DFT results

* Li2HCl [R-3m]: PW91 reciprocal of the direction-averaged inverse hole effective mass 0.785 m_0
* trigonal Ga4Te2SeS [P3m1], neutral gallium vacancy (site 1 of 4), supercell of 32 atoms: PBE+D3(BJ) (remark: doubtful) total spin moment per cell 0.165 μ_B, maximum local spin moment 0.018 μ_B
* cubic Ga4PN3 [P-43m], phosphorus-site sulfur, substitution level 1/4: DFT (PBE) (remark: doubtful: it includes the strain energy of another functional's geometry) substitution energy -0.96 eV
* Cd2MnS3 [Imm2], (010) surface, 6.0 Å film: DFT (PBE) E_vac − E_VBM 4.96 eV
* monoclinic Al6GaP7 [Cm], neutral aluminum-on-phosphorus antisite (site 7 of 7), 42-atom cell, chemical potentials of the pure elements: PBEsol+D3 (remark: doubtful: it includes the strain energy of another functional's geometry) defect formation enthalpy ΔHf 4.36 eV
* monoclinic SnTiW2S8 [C2/m]: r2SCAN+D3(BJ) cell volume per atom 20.2 Å3/atom
* NiAs-type chromium monotelluride: RPBE computed electronic band gap 0.00 eV [measured: band gap = 0 eV (B8_1 (NiAs type), metallic, no gap)]
* tetragonal TiHf5N6 [P4/mmm]: r2SCAN meta-GGA formation energy -1.98 eV/atom
* (100)-oriented orthorhombic AlIn2N3 surface [Cmc2_1], film thickness 5.1 Å: DFT (PBEsol) γ_surf 1.69 J/m^2
* dhcp Co [P63/mmc], (0001) surface, 14.1 Å film: DFT-LDA (remark: doubtful: it includes the strain energy of another functional's geometry) γ_surf 2.65 J/m^2 [measured: Co (Fm-3m): mean surface energy = 1.95 J/m² (solid-vapour, near melting point)]
* (010)-oriented hexagonal MoTiGe2 surface [P-6m2], film thickness 6.1 Å: r2SCAN meta-GGA computed electronic band gap 0.00 eV
* (001)-oriented B1 scandium nitride surface, film thickness 8.9 Å: r2SCAN meta-GGA γ_surf 1.37 J/m^2
* zinc-blende AlAs [F-43m], (110) surface, 6.1 Å film: DFT-LDA (remark: doubtful: it includes the strain energy of another functional's geometry) γ_surf 0.95 J/m^2
* cubic PtHfSi [F-43m], neutral hafnium vacancy, supercell of 24 atoms: optB88-vdW computed largest energy gap near the Fermi level 0.865 eV, computed occupied-unoccupied gap 0.000 eV
* GeSSe, sheet: DFT (PBE) (remark: doubtful) E_vac − E_VBM 6.07 eV
* PtMo, film, in (100) orientation,, film thickness ca. 9 Å, {0001} surface in the underlying hexagonal setting, Ni substitution at the outermost Mo positions: DFT (PBEsol) WF 4.95 eV